Simulation summary

Within rev-vdW-DF2, Li3CuS2 in Ibam is found to have a magnetic moment of 0.0 μB/atom.
BaSr5O6 in C2/m was studied in r2SCAN+rVV10, where its magnetic moment equals 0.0 μB/atom.
Within r2SCAN+U, BaAg2O4 in I4_1/a is found to have a magnetic moment of 0.0 μB/atom.
Within DFT-r2SCAN, HfTe in P-6m2 is found to have a magnetic moment of 0.0 μB/atom.
BiIn2Se3 in Immm was studied in r2SCAN+rVV10, where its magnetic moment equals 0.0 μB/atom.
Al8SbP7 in F-43m was studied in DFT-r2SCAN, where its magnetic moment equals 0.0 μB/atom.
Within DFT-r2SCAN, LaTiOSe2 in C2/m is found to have a magnetic moment of 0.0 μB/atom.
Sc5Mg4 in I4/mmm was studied in DFT-PBEsol, where its magnetic moment equals 0.2 μB/atom.
Sr4Hg3Tl in I4/mmm was studied in DFT-r2SCAN, where its magnetic moment equals 0.0 μB/atom.
Na2MgHf(PO4)2(SO4) in Cc was studied in PBE0, where its magnetic moment equals 0.0 μB/atom.
Within DFT-HSE06, cadmium pyrotantalate in Fd-3m is found to have a magnetic moment of 0.0 μB/atom.
Within r2SCAN0, Sr(IO3)2·H2O in P21/c is found to have a magnetic moment of 0.0 μB/atom.
Within r2SCANh, ilmenite-type LiNbO3 in R-3 is found to have a magnetic moment of 0.0 μB/atom.
Within DFT-r2SCAN, yttrium disilicide in Cmmm is found to have a magnetic moment of 0.0 μB/atom.
Within DFT-r2SCAN, HfOs in Pm-3m is found to have a magnetic moment of 0.0 μB/atom.
Within DFT-r2SCAN, Be2PbSiP4 in I-4 is found to have a magnetic moment of 0.0 μB/atom.
VTe4 in P4/mcc was studied in r2SCAN+rVV10, where its magnetic moment equals 0.0 μB/atom.
CaYO(BO3) in Pnma was studied in DFT-r2SCAN, where its magnetic moment equals 0.0 μB/atom.
Within vdW-DF-cx, NdAl2Ge2 in P-3m1 (remark: 4f moments left out) is found to have a magnetic moment of 0.0 μB/atom.
Within DFT-r2SCAN, γ-nickel is found to have a magnetic moment of 0.8 μB/atom. Experiment gives Ni (Fm-3m) a saturation moment per atom of 0.6 μB (bulk value).
Within DFT-HSE06, Ca5Nb4O15 in P-3c1 is found to have a magnetic moment of 0.0 μB/atom.
YCuTe2 in P3m1 was studied in r2SCAN+rVV10, where its magnetic moment equals 0.0 μB/atom.
Within DFT-r2SCAN, CuCo4InTe8 in F-43m is found to have a magnetic moment of 0.0 μB/atom.
Rb2BaNb2O7 in C2/m was studied in DFT-r2SCAN, where its magnetic moment equals 0.0 μB/atom.
InSbSe in C2/m was studied in r2SCAN+rVV10, where its magnetic moment equals 0.0 μB/atom.
Within DFT-r2SCAN, titanium monoarsenide in P6_3/mmc is found to have a magnetic moment of 0.0 μB/atom.
Within DFT-r2SCAN, Sc4BSe3 in R-3m is found to have a magnetic moment of 0.0 μB/atom.
CaGe3Se4 in R3m was studied in HSEsol, where its magnetic moment equals 0.0 μB/atom.
Within DFT-HSE06, Ga3AlP4 in P-43m is found to have a magnetic moment of 0.0 μB/atom.
Tb2SeS2 in Pnma was studied in HSEsol (remark: 4f moments left out), where its magnetic moment equals 0.0 μB/atom.
Within r2SCAN+rVV10, alpha-GaPO4 in P3121 is found to have a magnetic moment of 0.0 μB/atom.
Y2TeS2 in P-3m1 was studied in HSE06+D3, where its magnetic moment equals 0.0 μB/atom.